DFT results

formula, symmetry, system, functional, remark, result
w-AlN, -, point defect W_{i}, r²SCAN with HSE06 band edges, "a lower state may be missing; spin-orbit coupling matters here, and is left out; less sure for a partly filled d or f shell; the host's gap may be too narrow", charge-state transition level (0/1+) referenced to the VBM 3.91 eV; charge-state transition level (0/1+) under the CBM 1.69 eV
monoclinic ZrO2, P2_1/c, point defect Ru_{i}, DD-RSH-CAM, a lower state may be missing; less sure for a partly filled d or f shell; this method missed its lab check, charge-state transition level (3+/4+) referenced to the VBM 1.79 eV; charge-state transition level (3+/4+) under the CBM 4.50 eV; charge-state transition level (2+/3+) referenced to the VBM 2.35 eV; charge-state transition level (2+/3+) under the CBM 3.93 eV; charge-state transition level (1+/2+) referenced to the VBM 3.59 eV; charge-state transition level (1+/2+) under the CBM 2.70 eV
baddeleyite-type HfO2, -, "point defect Li_{Hf}, net spin 1 μB at charge 0 and 0 μB at charge -1", r2SCAN meta-GGA, this method missed its lab check, charge-state transition level (1-/0) referenced to the VBM 0.75 eV; charge-state transition level (1-/0) under the CBM 3.84 eV
4H-SiC, -, point defect Pt_{i}, HSE06 hybrid DFT, "a lower state may be missing; spin-orbit coupling matters here, and is left out; less sure for a partly filled d or f shell; the host's gap may be too narrow; this method missed its lab check", charge-state transition level (1+/2+) referenced to the VBM 0.71 eV; charge-state transition level (1+/2+) under the CBM 2.43 eV; charge-state transition level (0/1+) referenced to the VBM 1.00 eV; charge-state transition level (0/1+) under the CBM 2.14 eV
Ti adatom on a freestanding 2H-WSe2 monolayer, -, -, dielectric-dependent range-separated hybrid r²SCAN, such values missed their lab check, charge-state transition level (1+/2+) referenced to the VBM 0.24 eV; charge-state transition level (1+/2+) under the CBM 2.34 eV; defect level ε(+2/+1) with respect to the vacuum level -5.53 eV
beta-Si3N4, -, "point defect Pt_{Si}, net spin 1 μB at charge -3 and 0 μB at charge -4", DD-r²SCAN, an unsure charge correction, charge-state transition level (4-/3-) referenced to the VBM 4.95 eV; charge-state transition level (4-/3-) under the CBM 2.00 eV
alpha-Al2O3, R-3c, "Ga on Al's site, net spin 0 μB at charge 0 and 1 μB at charge -1", HSE06 hybrid DFT, one charge is never the lowest (negative U), charge-state transition level (1-/0) referenced to the VBM 7.80 eV; charge-state transition level (1-/0) under the CBM 0.31 eV
ScAl7N8, Cm, "Cr on Sc's site, an ordered alloy", r²SCAN with HSE06 band edges, less sure for a partly filled d or f shell; the host's gap may be too narrow; this method missed its lab check, charge-state transition level (1+/2+) referenced to the VBM 0.90 eV; charge-state transition level (1+/2+) under the CBM 4.45 eV; charge-state transition level (0/1+) referenced to the VBM 3.17 eV; charge-state transition level (0/1+) under the CBM 2.18 eV; charge-state transition level (1-/0) referenced to the VBM 4.13 eV; charge-state transition level (1-/0) under the CBM 1.22 eV
diamond cubic Si, -, "(Ag_{Si}–H_{i}) defect complex, net spin 1 μB at charge +1 and 2 μB at charge 0", HISS, the spin is unsure; this method missed its lab check, charge-state transition level (0/1+) referenced to the VBM 0.28 eV; charge-state transition level (0/1+) under the CBM 1.14 eV
diamond (C), -, point defect K_{i}, r²SCAN with HSE06 band edges, the carriers may be the host's own; a lower state may be missing; not converged with the cell's size; the host's gap may be too narrow, charge-state transition level (0/1+) referenced to the VBM 2.77 eV; charge-state transition level (0/1+) under the CBM 2.53 eV
isolated Si adatom on an unsupported hBN monolayer, -, -, rev-vdW-DF2, such values missed their lab check, charge-state transition level (1+/2+) referenced to the VBM -1.69 eV; defect level ε(+2/+1) with respect to the vacuum level -7.66 eV; charge-state transition level (0/1+) referenced to the VBM 0.63 eV; defect level ε(+1/0) with respect to the vacuum level -5.34 eV; charge-state transition level (1-/0) referenced to the VBM 3.84 eV; defect level ε(0/-1) with respect to the vacuum level -2.13 eV
zinc-blende GaP, F-43m, "point defect Ru_{Ga}, net spin 0 μB at charge +1 and 1 μB at charge 0", DD-r²SCAN, -, charge-state transition level (0/1+) referenced to the VBM 0.86 eV; charge-state transition level (0/1+) under the CBM 1.49 eV